Simulation summary

Crystal & Space group & System & Theory & Result \\
\hline
CoI$_{3}$ & C2/m, no. 12 & neutral Co vacancy (VCo), 32 atoms/cell & PBEsol+DMFT & long-time d-shell moment in the paramagnet (maximum over sites) 0.181 μB; maximum instantaneous local moment of a d shell 1.339 μB \\
TiVO4 & Pmma & - & PBEsol+DMFT & long-time d-shell moment in the paramagnet (maximum over sites) 0.909 μB; maximum instantaneous local moment of a d shell 1.551 μB; quasiparticle mass renormalization 4.027 \\
Ca3SiO & Imma & Ti substituting for Ca (11-fold site), 16.7% Ti & PBEsol+DMFT & long-time d-shell moment in the paramagnet (maximum over sites) 1.800 μB; maximum instantaneous local moment of a d shell 2.157 μB \\
Sc$_{4}$FeGa$_{3}$ & P4/mmm, no. 123 & - & PBEsol+DMFT & long-time d-shell moment in the paramagnet (maximum over sites) 0.210 μB; maximum instantaneous local moment of a d shell 1.685 μB; quasiparticle mass renormalization 1.065 \\
Rh$_{2}$Co$_{3}$ & I4/mmm, no. 139 & (101) surface plane, slab thickness = 5.1 Å & PBEsol+DMFT & long-time d-shell moment in the paramagnet (maximum over sites) 1.407 μB; maximum instantaneous local moment of a d shell 1.836 μB; quasiparticle mass renormalization 2.856 \\
MnPd$_{2}$In & Fm$\bar{3}$m, no. 225 & (110) surface plane, slab thickness = 8.9 Å & PBEsol+DMFT & long-time d-shell moment in the paramagnet (maximum over sites) 4.098 μB; maximum instantaneous local moment of a d shell 4.157 μB \\
LiMnF4 & P21/c & (010) surface, 11.6 Å film & PBEsol+DMFT & long-time d-shell moment in the paramagnet (maximum over sites) 3.928 μB; maximum instantaneous local moment of a d shell 3.980 μB \\
VSe$_{2}$ & Cmcm, no. 63 & - & PBEsol+DMFT & long-time d-shell moment in the paramagnet (maximum over sites) 0.661 μB; maximum instantaneous local moment of a d shell 1.897 μB; quasiparticle mass renormalization 1.721 \\
V2MoS6 & C2/m & sheet, 1 layer & PBEsol+DMFT & long-time d-shell moment in the paramagnet (maximum over sites) 0.194 μB; maximum instantaneous local moment of a d shell 1.779 μB; quasiparticle mass renormalization 1.214 \\
Ti2MnCo6As6 & R-3 & - & PBEsol+DMFT & long-time d-shell moment in the paramagnet (maximum over sites) 3.820 μB; maximum instantaneous local moment of a d shell 3.923 μB \\
MnCu2Al Heusler alloy & Fm-3m & - & PBEsol+DMFT & long-time d-shell moment in the paramagnet (maximum over sites) 3.334 μB; maximum instantaneous local moment of a d shell 3.507 μB \\
MnNi$_{2}$Ga$_{3}$ & P4/mmm, no. 123 & (110) surface plane, slab thickness = 3.9 Å & PBEsol+DMFT & long-time d-shell moment in the paramagnet (maximum over sites) 3.797 μB; maximum instantaneous local moment of a d shell 3.895 μB \\